| Formula | Space group | Case | Functional | Remark | Result |
|---|---|---|---|---|---|
| m-hafnium oxide | - | complex of a C-on-O substitution and a missing O atom, 4-fold Hf-coordinated O site (mean distance 2.20 Å) and 3-fold Hf-coordinated O site (mean distance 2.08 Å), total magnetic moment 0 μB for q = +2 and 1 μB for q = +1, metastable configuration for q = +2 | HISS + one-dimensional multiphonon theory with HSE06 coupling | one charge is never the lowest (negative U); a lower electronic state was found; the carrier changes its orbital on the way; one vibration describes it poorly; the host also self-traps holes; such values missed their lab check badly, and real capture can be far faster | direct nonradiative multiphonon hole capture cross section at T = 300 K, initial charge state +1 3e-21 cm² |
| reaction Cu(P(CH3)3)(Cp)* → Cu(P(CH3)3)* + (Cp)* on Al-terminated θ-CuAl2(001) precovered with 16.4 H per nm² | - | slab area 1.83 × 10⁻¹⁴ cm² per cell | optB88-vdW//rev-vdW-DF2 | the same calculation in rev-vdW-DF2 missed its lab check on clean surfaces' barriers; the surface itself rearranges; the layer rearranges into a higher form than its reference, and a lower one may exist; the saddle has no imaginary mode on a rigid slab; may include a further rebuilding of the surface | Ea from the adsorbed reactant 0.18 eV |
| surface reaction HCOOH(ads) → CHOH(ads) + O(ads) on Cp-covered Rh(111) (1.3 Cp nm⁻²) | - | slab area 1.57 × 10⁻¹⁴ cm² per cell | RPBE//rev-vdW-DF2 | the clean surface's cell may differ in width | ΔETS relative to the clean surface (gas-phase reference for both) 0.01 eV |
| Si at the coincidence interface of Ir(111) with N-terminated WC-type TaN(0001) | - | one solute atom per 1.02 nm², matched at 16:13 surface cells, rotated by 13.9°, TaN strained by 2.7% and 2.7% | r2SCAN | not checked against measurements; an idealized interface, with no sites tried inside the TaN; the fracture surfaces are metastable | E_seg^FS, solute from a bulk substitutional site in Ir to the TaN fracture surface (negative = binding) -1.01 eV |
| reaction of the HF2⁻ anion with Si(OH)3–OSi(OSiH3)3 (model compound for SiO2) that cleaves the Si–O linkage in water | - | 3 added explicit waters, c(etchant) = 1 mol/L, along the associative path | ωB97M-V/SMD//B3LYP-D4 | this method missed its lab check | Gibbs free energy of association of the separated reactants into the reactant complex at 25 °C 8.4 kJ mol⁻¹; free energy of TS1 (Si–F formation with H transfer) relative to the isolated reactants at 25 °C 47.8 kJ mol⁻¹; ΔG(INT1, adduct) at 25 °C relative to separated reactants 24.0 kJ mol⁻¹; ΔG(IM2) relative to isolated reactants (adduct, T = 25 °C) 29.1 kJ mol⁻¹; relative Gibbs energy of TS3 (Si-O scission, 25 °C, separated reactants = 0) 34.4 kJ mol⁻¹; Gibbs free energy change from the separated reactants to the product complex at 25 °C 5.4 kJ mol⁻¹ |
| GeSe2 in the amorphous state | - | one HCl molecule, min.-energy site, 1 cell, d(center–nearest atom) = 3.35 Å in pristine glass, min. contact d(H···Se) = 2.35 Å | rev-vdW-DF2 on r²SCAN+rVV10 geometries | not checked against measurements; a learned potential made the glass | binding energy of the dissolved species in the host (free gas as zero, negative if bound) -0.40 eV |
| α-cristobalite SiO2(101) with 4.9 single silanols per nm² | - | band of the Si-O stretch of OH bonded to Hf and Si (mixed with the torsion of OH bonded to Si; 2 modes per cell) at the reacting site before the step Hf-O-H* + ZrCl4 → Hf-O-ZrCl3* + HCl (earlier: HfCl4 binds at O-H and loses Cl as HCl, then H2O replaces the grafted group's Cl with OH, releasing HCl (three times)), 1.6 nm² cell | rev-vdW-DF2 | such values missed their lab check in r2SCAN+rVV10 | intensity-weighted ⟨ν̃_harm⟩ 821 cm⁻¹ |
| reaction Al(acac)(CH3)* → Al(acac)* + CH3* on Al/Ru-terminated RuAl(110) | - | acac: acetylacetonate | rev-vdW-DF2 | this method missed its lab check | Ea from the adsorbed reactant 0.50 eV |
| amorphous multicomponent oxide with In, Ga and Zn cations in a mole ratio of 1:1:4 | - | Zn atom (bonded to 4 O; 3.91 Å from the defect) at an O vacancy with one H 2.9 Å away (charge -1; as H on metal; the missing O was bonded to 4 Zn; the metals nearest to the vacant site are Zn at 1.1 Å, Zn at 1.6 Å, Zn at 2.2 Å, Zn at 3.2 Å and Zn at 3.3 Å) | r2SCAN | not checked against measurements; a learned potential made the glass; metals trap two of the electrons, and in HSE06 such forms are almost never as stable as charge +1; includes a lasting rearrangement of the glass; without the cell's charged background, about 0.2 eV higher per unit of positive charge; with the core hole its sign may differ | initial-state Zn 1s core-level shift (CLS) from the mean Zn binding energy in the defect-free film -0.21 eV; initial-state Zn 1s core-level shift (CLS) from the same atom's binding energy in the pristine structure -0.17 eV |
| NiSi2 (nickel disilicide) | Fm-3m | Y-on-Si substitution | PBEsol on r²SCAN geometries | not checked against measurements | Y impurity formation energy, referenced to bulk Y and bulk Si 1.03 eV |
| Ga2O3 in the amorphous state | - | in the absence of defects | HSE06 on r²SCAN geometries | such values missed their lab check; a learned potential made the glass | mean size of the quadrupole coupling C_Q of ⁷¹Ga, highest of 8 quenched samples 17.8 MHz; 1σ scatter of the mean quadrupole coupling constant magnitude C_Q of ⁷¹Ga over 8 quenched samples 0.5 MHz |
| Zr at the Σ5 (001) twist boundary in body-centred cubic Mo | - | solute coverage of one atom per 0.99 nm² | PBEsol | only its sign in r2SCAN was checked against measurements | Rice-Wang change in work of separation per solute atom, solute left in its as-cleaved position (negative if embrittling) -0.57 eV |
| uncovered (0001) face of ruthenium | - | band of the W-F stretch of F bonded to W (one mode per cell) at the reacting site after the step WF6 → WF5* + F*, computational cell 1.0 nm² in area | rev-vdW-DF2 | the product may have lower forms | average interatomic distance in the bonds that stretch 1.861 angstrom |
| HfSiO4 | I41/amd | Au on Hf's site | HSE06 | - | shortest Au–O bond length, q = +3 1.93 angstrom; off-centre displacement of the Au atom at charge +3 0.44 angstrom; shortest Au–O bond length, q = +2 1.99 angstrom; off-centre displacement of the Au atom at charge +2 0.45 angstrom; shortest Au–O bond length, q = +1 1.97 angstrom; off-centre displacement of the Au atom at charge +1 0.44 angstrom |
| gaseous Cu(nacnac)(PH3) | - | name: (N,N'-dimethyl-2,4-pentanediiminato)(phosphine)copper | G0W0@ωB97X-D3(BJ)//ωB97X-D3(BJ) | not checked against measurements | BE of occupied level 1 (levels counted from the highest, degeneracies grouped) 6.5 eV; BE of occupied level 2 (levels counted from the highest, degeneracies grouped) 7.1 eV; BE of occupied level 3 (levels counted from the highest, degeneracies grouped) 8.0 eV; BE of occupied level 4 (levels counted from the highest, degeneracies grouped) 8.4 eV; BE of occupied level 5 (levels counted from the highest, degeneracies grouped) 8.5 eV; BE of occupied level 6 (levels counted from the highest, degeneracies grouped) 8.8 eV |
| dissociation of adsorbed HfNI3 into adsorbed HfNI2 and I on the Hf/N-terminated HfN(100) surface | - | - | r²SCAN+rVV10//rev-vdW-DF2 | the same calculation in rev-vdW-DF2 missed its lab check; the saddle has no imaginary mode on a rigid slab | Ea from the adsorbed reactant 0.36 eV |
| Mg at the Σ13 (431)[-111] symmetric tilt grain boundary in fcc Cu | - | 1.02 solute atoms per nm² | RPBE | the same calculation in r2SCAN missed its lab check | minimum segregation energy over all sites, relative to the most stable bulk Cu site (negative if bound) -0.64 eV |
| interstitial indium near the interface between amorphous Al2O3 and the underlying amorphous InGaZn4O7 | - | 1.6 Å inward from interface 2 in amorphous InGaZn4O7, bonded to 5 O at q = +3 and to 4 O + 1 Zn at q = +1 | HISS | one site in one model; a metastable level in HSE06; the glass itself may hold the carrier; includes a wider rearrangement of the stack; the defect moves or rebonds away from this site; not converged with the cell's size; the same calculation in HSE06 missed its lab check | defect level (+2/+1) above EV of a-InGaZn4O7 2.80 eV |
| amorphous Al2O3 between Mo(110) electrodes with 6.2 more O per nm² | - | O atom (bonded to 3 Al at 1.75 to 1.94 Å; 2.4 Å from the defect's centre; 3.0 Å into the amorphous Al2O3 from the electrode's outer plane) at an O vacancy (1.2 Å outside the electrode's outer plane) in a stack | r²SCAN ΔSCF | atoms' shifts narrowly missed their lab check; one small model of the interface; the stack has a lower, rebuilt form; the oxide's binding energies are probably too high | O 1s XPS peak position in binding energy (EF = 0, calibrated to one measured peak) 531.29 eV |
| reaction WO2Cl2* + Si* → WO2Cl* + SiCl* on Si-terminated tetragonal WSi2(112) precovered with 12.9 O per nm² | - | slab area 1.24 × 10⁻¹⁴ cm² per cell | RPBE//rev-vdW-DF2 | the surface itself rearranges; an adsorbed state may be short-lived; it may split as it lands; the layer rearranges into a higher form than its reference, and a lower one may exist; the barrier may be far too high, as the path may not begin at the reactant's lowest pose; may include a further rebuilding of the surface; only an estimate, as no saddle converged | activation energy relative to the separately adsorbed reactants 3.82 eV |
| substitutional chlorine impurity (Cl_O) in amorphous In-Ga-Zn-O of composition In:Ga:Zn = 2:1:2 | - | where the removed O had bonds to Ga (1.94 Å), Zn (1.98 and 1.99 Å) and In (2.22 Å) | DD-PBE0 | a learned potential made the glass; not checked against measurements; one site in one model | Fermi level, counted upwards from the conduction band minimum, at which the ion takes two electrons and parts into a neutral O vacancy and a distant ion (charge +1) 0.53 eV |
| amorphous Ga-Zn oxide (Ga:Zn = 5:1) | - | Ga atom (bonded to 4 O; 2.91 Å from the defect) at an O vacancy (charge +2; the missing O was bonded to 3 Ga; nearest metals Ga at 1.8 Å, Ga at 2.4 Å, Ga at 2.6 Å, Ga at 2.9 Å and Ga at 3.3 Å) | HSE06 on r²SCAN geometries | such values missed their lab check; a learned potential made the glass; includes a lasting rearrangement of the glass | ⁷¹Ga C_Q 26.4 MHz |
| amorphous Ga-Zn oxide (Ga:Zn = 1:2) | - | Zn atom (neighbours O at 1.91, 1.97, 1.98 and 2.04 Å; nearest metal Zn at 2.77 Å; 3.56 Å from the defect) at interstitial H (charge +1; as a hydroxyl; nearest metals Ga at 2.5 Å, Zn at 2.6 Å, Zn at 2.7 Å, Ga at 2.8 Å and Zn at 3.0 Å) | LAK ΔSCF on r²SCAN geometries | not checked against measurements; a learned potential made the glass; includes a lasting rearrangement of the glass; without the cell's charged background, about 0.2 eV higher per unit of positive charge | Zn 2p core-level shift (CLS) from the mean Zn binding energy in the pristine film -0.20 eV |
| vapor-phase conversion of YCl3 and Zn(C2H5)2 into Y(C2H5)Cl2 and Zn(C2H5)Cl by exchange of ligands | - | - | PW6B95-D3(BJ)//ωB97X-D3(BJ) | not checked against measurements | reaction enthalpy ΔHr (298 K) 58.6 kJ mol⁻¹ |
| amorphous In-Ga-Zn oxide (In:Ga:Zn = 5:1:6) | - | In atom (bonded to 4 O; to 5 O without the defect; 2.31 Å from the defect) at an O vacancy (charge +2; the missing O was bonded to 2 In and 2 Zn; nearest metals Zn at 2.1 Å, In at 2.2 Å, In at 2.3 Å, Zn at 2.4 Å and Zn at 3.2 Å) | r2SCAN | not checked against measurements; a learned potential made the glass; without the cell's charged background, about 0.2 eV higher per unit of positive charge; with the core hole its sign may differ | initial-state In 1s core-level shift (CLS) from the mean In binding energy in the defect-free film 0.47 eV; initial-state In 1s core-level shift (CLS) from the same atom's binding energy in the pristine structure 0.53 eV |
| O diffusion along the Σ9 (114)[1-10] symmetric tilt grain boundary in bcc W | - | - | r2SCAN | this method missed its lab check | ΔE for moving the solute from its most stable bulk W site to the segregation site (negative = downhill) -3.14 eV |
| amorphous Ga-Zn-O with Ga:Zn = 2:1 | - | O atom (bonded to 2 Ga and 1 Zn; 2.51 Å from the defect) at an O vacancy holding one H (charge -1; as H on metal; the missing O was bonded to 3 Ga; nearest metals Ga at 1.6 Å, Ga at 1.7 Å, Ga at 2.2 Å, Zn at 3.3 Å and Ga at 3.5 Å) | LAK on r²SCAN geometries | such values missed their lab check; a learned potential made the glass; metals trap two of the electrons; the sign means little, as η is near 1 | ¹⁷O C_Q 4.92 MHz |
| gas-phase abstraction Co(acac)2 + CH3 → Co(CH3C(O)CHC(CH2)O)(acac) + CH4 | - | acac: acetylacetonate | PW6B95-D3(BJ)//ωB97X-D3(BJ) | the same calculation in ωB97M-V missed its lab check on transition metals' reaction enthalpies | reaction enthalpy ΔHr (298 K) -53.5 kJ mol⁻¹ |
| perovskite BaTiO3 with 1 Ce for Ti in 8 formula units | - | stress-free, space group R3m | PBEsol | not checked against measurements | lowest Γ-point optical phonon frequency (40-atom cell, no LO-TO splitting) 80 cm⁻¹; highest long-wavelength optical phonon frequency (40-atom cell, no longitudinal-transverse splitting) 793 cm⁻¹ |
| B-Nb2O5 | C2/c | Zn on Nb's site, with chemical potentials relative to the elements of 0 eV for Zn and 0 eV for Nb | r²SCAN with HSE06 band edges | not checked against measurements | formation energy at the VBM for charge state -3 14.10 eV; formation energy ΔEf with the Fermi level at the center of the bandgap 8.01 eV |
| interstitial H in amorphous In-Si-Zn oxide (In:Si:Zn = 3:1:2) | - | 145-atom sample no. 5 | HSE06 | a learned potential made the glass; not checked against measurements; the RPA puts such levels lower in energy | charge transition level ε(+1/-1) below the CBM using the lowest-energy site of each charge state (-1 state restricted to the hydride) -0.76 eV; E_CBM − ε(+1/-1), each charge state in its own ground-state site -0.38 eV |
| rutile tin dioxide | - | Ca-on-Sn substitution, charge +1, spin 3/2, about Cs symmetry, nucleus: Sn with 6 O at 2.00 to 2.11 Å, 2.09 Å from the atom with the most spin | PBEsol on HSE06 geometries | the ground state is unsure; not a gapped ground state in this method | spin density integrated over the atom's Voronoi cell -0.011 electrons |